Simulation summary

formula	symmetry	functional	result
Zn$_2$IrMn	No. 225	r2SCAN	absorption cross section per particle volume (C$_{abs}$/V) for a small sphere immersed in water, 400 to 700 nm 13 μm²/μm³; absorption cross section per particle volume (C$_{abs}$/V) for a small sphere immersed in water, 700 to 1350 nm 5.2 μm²/μm³
In$_5$NiLa$_3$	No. 189	r2SCAN	unscreened plasma frequency 2.12 eV; rms band velocity at the Fermi level 3.14 ×10⁵ m/s; ρ$_0$ × λ 38.0 ×10⁻¹⁶ Ω m²; smallest intraband plasma frequency 1.90 eV; maximum plasma frequency 2.22 eV; product of resistivity and electron mean free path along the most favourable axis 36.9 ×10⁻¹⁶ Ω m²